1. Mn on an Al site at the Σ9 (221)[11̄0] symmetric tilt grain boundary of CsCl-structured RuAl, substitutional at the most compressed Al site, one solute per 0.80 nm²: r2SCAN meta-GGA (remark: not checked against measurements) segregation energy from a substitutional site in bulk RuAl (negative if bound) 0.08 eV